{"formula": "AuZn13", "sg": "C2/m", "xc": "r²SCAN", "density of states at the Fermi energy including spin-orbit interaction [per eV per atom]": 0.21}
{"formula": "Na4Pu3AsS8", "sg": "R-3m", "xc": "r²SCAN", "hole effective mass in the ab plane [m_0]": 49}
{"formula": "GdNi2As2", "sg": "I4/mmm", "xc": "r²SCAN", "main component V_zz of the EFG tensor at Gd [×10²¹ V/m²]": -2.65, "asymmetry parameter η of the Gd EFG tensor": 0.01, "magnitude of the Gd quadrupole coupling constant [MHz]": 81.5, "highest Gd NQR frequency [MHz]": 40.7, "main component V_zz of the EFG tensor at Ni [×10²¹ V/m²]": 1.47, "asymmetry parameter η of the Ni EFG tensor": 0.02}
{"formula": "HgMnBr5", "sg": "P-1", "xc": "r²SCAN+U+rVV10", "magnitude of the spin contribution to the manganese magnetic moment in the presence of SOC [Bohr magnetons]": 4.02, "net spin moment with SOC [μB per formula unit]": 4.01}